Computed values

The reaction O-SiCl3* + H2O → O-SiCl2(OH)* + HCl (co-reactant's ligand exchange; following O-H* + SiCl4 → O-SiCl3* + HCl; the grafted Si is bonded to one O of the surface) on silanol-terminated SiO2(101) in the α-cristobalite structure, α_OH = 4.9 OH/nm² (single silanols only) (1.63 nm² cell) was studied in transition-state theory on RPBE//r2SCAN+rVV10 (remark: r2SCAN+rVV10 missed its lab check on barriers; a higher saddle may lie on the way), where its log10 of the rate constant of crossing the barrier in s⁻¹ (from the adsorbed state, 300 °C) equals 1.9 and its log10 of the rate constant of crossing the barrier in s⁻¹ (from the adsorbed state, 400 °C) equals 3.2.
Within transition-state theory on r2SCAN+rVV10, the reaction CH3* + H* → CH4(g) (recombinative desorption) at two neighbouring rebonded atoms at a step's foot (Si-CH3 and Si-H) on otherwise H-terminated Si(001)-(2×1) with rebonded SB steps (4.73 nm² cell) (remark: this method missed its lab check on barriers; a state with two lone dangling bonds may have a lower, spin-polarized form) is found to have a log10 of the rate constant of crossing the barrier in s⁻¹ (400 °C) of -9.2, a log10 of the rate constant of crossing the barrier in s⁻¹ (600 °C) of -4.0, a log10 of the rate constant of crossing the barrier in s⁻¹ (800 °C) of -0.8 and a log10 of the rate constant of crossing the barrier in s⁻¹ (1000 °C) of 1.5.